LAK on r2SCAN geometries gives a Ga atom (with a share of the trapped electrons; neighbours O at 1.86, 1.92 and 1.96 Å; nearest metal Ga at 2.48 Å; 1.73 Å from the defect) at an O vacancy (charge 0; the missing O was bonded to 3 Ga; nearest metals Ga at 1.4 Å, Ga at 1.7 Å, Ga at 2.4 Å, Zn at 3.4 Å and Zn at 3.7 Å) in amorphous Ga-Zn-O with Ga:Zn = 1:2 (remark: such values missed their lab check; a learned potential made the glass; includes a lasting rearrangement of the glass; the sign means little, as η is near 1) a quadrupole coupling C_Q of ⁷¹Ga of 23.1 MHz and a field-gradient asymmetry η of 0.96. HSE06 on r2SCAN geometries predicts that a Ga atom (bonded to 4 O; 2.63 Å from the defect) at interstitial H (charge -1; as a hydroxyl; nearest metals Zn at 2.5 Å, Ga at 2.5 Å, Zn at 2.5 Å, Ga at 2.6 Å and Ga at 3.0 Å) in amorphous Ga-Zn-O with Ga:Zn = 1:1 (remark: such values missed their lab check; a learned potential made the glass; metals trap two of the electrons; includes a lasting rearrangement of the glass) has a quadrupole coupling C_Q of ⁷¹Ga of -10.5 MHz. HSE06 on r2SCAN geometries gives a Ga atom (bonded to 5 O; 3.40 Å from the defect) at an O vacancy (charge 0; the missing O was bonded to 2 In and 1 Ga; nearest metals Ga at 1.5 Å, In at 1.8 Å, In at 2.3 Å, Ga at 3.4 Å and Ga at 3.4 Å) in amorphous In-Ga oxide (In:Ga = 1:2) (remark: such values missed their lab check; a learned potential made the glass) a quadrupole coupling C_Q of ⁷¹Ga of 27.7 MHz. HSE06 on r2SCAN geometries predicts that a Ga atom (bonded to 4 O; to 5 O without the defect; 2.25 Å from the defect) at an O vacancy (charge 0; the missing O was bonded to 3 Ga; nearest metals Ga at 1.6 Å, Ga at 1.7 Å, Ga at 2.3 Å, Ga at 3.2 Å and Ga at 3.3 Å) in amorphous Ga-Zn-O with Ga:Zn = 5:1 (remark: such values missed their lab check; a learned potential made the glass; includes a lasting rearrangement of the glass) has a quadrupole coupling C_Q of ⁷¹Ga of 29.7 MHz. HSE06 on r2SCAN geometries predicts that a Ga atom (bonded to 4 O; 3.76 Å from the defect) at interstitial H (charge +1; as a hydroxyl; nearest metals Zn at 2.5 Å, Ga at 2.7 Å, In at 2.8 Å, Zn at 3.0 Å and Zn at 3.1 Å) in amorphous In-Ga-Zn oxide (In:Ga:Zn = 1:3:6) (remark: such values missed their lab check; a learned potential made the glass) has a quadrupole coupling C_Q of ⁷¹Ga of -12.6 MHz. LAK on r2SCAN geometries predicts that a Ga atom (bonded to 4 O; 3.71 Å from the defect) at an O vacancy holding two H (charge +2; as one H on metal and a hydroxyl; the missing O was bonded to 2 Ga and 1 Zn; nearest metals Ga at 1.9 Å, Ga at 2.2 Å, Zn at 2.6 Å, Ga at 3.0 Å and Ga at 3.6 Å) in amorphous In-Ga-Zn oxide (In:Ga:Zn = 1:4:1) (remark: such values missed their lab check; a learned potential made the glass; the sign means little, as η is near 1) has a quadrupole coupling C_Q of ⁷¹Ga of 17.3 MHz. r²SCAN predicts that a Ga atom (bonded to 4 O; 3.27 Å from the defect) at interstitial H (charge -1; as H on metal; nearest metals In at 1.8 Å, In at 1.9 Å, Zn at 3.0 Å, In at 3.2 Å and Ga at 3.2 Å) in amorphous indium gallium zinc oxide with an atomic ratio of In:Ga:Zn = 3:2:1 (remark: such values missed their lab check; a learned potential made the glass; usually not the lowest form at this charge; includes a lasting rearrangement of the glass) has a quadrupole coupling C_Q of ⁷¹Ga of 21.3 MHz and a field-gradient asymmetry η of 0.23. HSE06 on r2SCAN geometries predicts that a Ga atom (bonded to 4 O at 1.84 to 1.89 Å) in amorphous Ga2O3 (a-Ga2O3) (defect-free, quenched sample 5) (remark: such values missed their lab check; a learned potential made the glass) has a quadrupole coupling C_Q of ⁷¹Ga of -14.1 MHz. r²SCAN gives a Ga atom (bonded to 4 O; 2.68 Å from the defect) at interstitial H (charge -1; as a hydroxyl; nearest metals In at 2.6 Å, In at 2.6 Å, Ga at 2.7 Å, Ga at 2.8 Å and Ga at 3.0 Å) in amorphous indium gallium zinc oxide with an atomic ratio of In:Ga:Zn = 1:2:1 (remark: such values missed their lab check; a learned potential made the glass; metals trap two of the electrons, and in HSE06 such forms are almost never as stable as charge +1; includes a lasting rearrangement of the glass) a quadrupole coupling C_Q of ⁷¹Ga of 22.1 MHz and a field-gradient asymmetry η of 0.81. HSE06 on r2SCAN geometries gives a Ga atom (bonded to 4 O at 1.83 to 1.89 Å) (the higher in coupling of 2 such) in amorphous Ga-Zn oxide (Ga:Zn = 2:1) (defect-free, quenched sample 6) (remark: such values missed their lab check; a learned potential made the glass) a quadrupole coupling C_Q of ⁷¹Ga of 12.4 MHz. HSE06 on r2SCAN geometries predicts that a Ga atom (bonded to 4 O at 1.82 to 1.89 Å) (the highest in coupling of 4 such) in amorphous In-Ga-O with In:Ga = 1:5 (defect-free, quenched sample 4) (remark: such values missed their lab check; a learned potential made the glass) has a quadrupole coupling C_Q of ⁷¹Ga of 17.5 MHz. HSE06 on r2SCAN geometries gives a Ga atom (bonded to 4 O at 1.80 to 1.96 Å) in amorphous In-Ga-Zn oxide (In:Ga:Zn = 1:1:2) (defect-free, quenched sample 7) (remark: such values missed their lab check; a learned potential made the glass) a quadrupole coupling C_Q of ⁷¹Ga of 23.0 MHz. HSE06 on r2SCAN geometries gives a Ga atom (bonded to 5 O at 1.80 to 2.10 Å) in amorphous In-Ga-O with In:Ga = 1:1 (defect-free, quenched sample 5) (remark: such values missed their lab check; a learned potential made the glass) a quadrupole coupling C_Q of ⁷¹Ga of -11.8 MHz. r²SCAN predicts that a Ga atom (bonded to 5 O; 2.39 Å from the defect) at interstitial H (charge +1; as a hydroxyl; nearest metals Ga at 2.4 Å, Ga at 2.5 Å, Ga at 2.9 Å, Ga at 2.9 Å and In at 3.4 Å) in amorphous In-Ga-Zn oxide (In:Ga:Zn = 2:3:1) (remark: such values missed their lab check; a learned potential made the glass) has a quadrupole coupling C_Q of ⁷¹Ga of 24.9 MHz and a field-gradient asymmetry η of 0.21. r²SCAN gives a Ga atom (bonded to 5 O at 1.84 to 2.11 Å) in amorphous Ga-Zn oxide (Ga:Zn = 1:5) (defect-free, quenched sample 3) (remark: such values missed their lab check; a learned potential made the glass) a quadrupole coupling C_Q of ⁷¹Ga of 8.2 MHz and a field-gradient asymmetry η of 0.19. HSE06 on r2SCAN geometries predicts that a Ga atom (bonded to 4 O; 3.56 Å from the defect) at interstitial H (charge +1; as a hydroxyl; nearest metals Ga at 2.4 Å, Ga at 2.6 Å, In at 2.8 Å, In at 3.1 Å and Zn at 3.3 Å) in amorphous InGaZnO4 of low density (5.24 g/cm³) (remark: such values missed their lab check; a learned potential made the glass; includes a lasting rearrangement of the glass) has a quadrupole coupling C_Q of ⁷¹Ga of -6.9 MHz. LAK on r2SCAN geometries gives a Ga atom (bonded to 4 O; 3.96 Å from the defect) at an O vacancy holding one H (charge +1; as H on metal; the missing O was bonded to 1 In and 2 Zn; nearest metals Zn at 1.9 Å, Zn at 2.0 Å, In at 2.1 Å, In at 3.3 Å and Ga at 3.4 Å) in amorphous indium gallium zinc oxide with an atomic ratio of In:Ga:Zn = 3:1:2 (remark: such values missed their lab check; a learned potential made the glass) a quadrupole coupling C_Q of ⁷¹Ga of 15.4 MHz.